## In (indium), (001) surface slab, approximately 7 Å thick, with Ag on the outermost In sites
GGA-PBE results
average nearest-neighbor distance: 2.904 Å
vertical height h between the lowest and highest atoms: 3.318 Å
distance from a substituted site to the nearest host atom in the film: 2.904 Å

## BAlAsBi(11-20) (R3m), 5.9 Å thick layer
GGA-PBEsol results
average nearest-neighbor distance: 2.145 Å
separation of the film's two opposite outermost atomic planes: 4.469 Å
minimum interatomic distance: 1.696 Å

## RhNiAs(1 0 0) (P4/nmm), 3.6 Å thick layer
GGA-PBEsol results
average nearest-neighbor distance: 2.389 Å
separation of the film's two opposite outermost atomic planes: 2.080 Å
minimum interatomic distance: 2.378 Å

## NaSn2As2(11-20) (R-3m), 4.1 Å thick layer
GGA-PBE results
average nearest-neighbor distance: 2.665 Å
separation of the film's two opposite outermost atomic planes: 2.329 Å
minimum interatomic distance: 2.590 Å

## NbAsP (C2/m), (100) surface, 15.8 Å film
r²SCAN results
average nearest-neighbor distance: 2.459 Å
separation of the film's two opposite outermost atomic planes: 14.25 Å
minimum interatomic distance: 2.183 Å

## Ru3Pt(1 0 0) (Imm2), 6.8 Å thick layer
GGA-PBEsol results
average nearest-neighbor distance: 2.572 Å
separation of the film's two opposite outermost atomic planes: 5.522 Å
minimum interatomic distance: 2.520 Å

## MgPbSeTe(11-20) (R3m), 4.3 Å thick layer
r²SCAN results
average nearest-neighbor distance: 2.680 Å
separation of the film's two opposite outermost atomic planes: 2.525 Å
minimum interatomic distance: 2.559 Å

## Ni9Al2Ge(0001) (P-3m1), 12.2 Å thick layer
GGA-PBEsol results
average nearest-neighbor distance: 2.459 Å
separation of the film's two opposite outermost atomic planes: 10.35 Å
minimum interatomic distance: 2.445 Å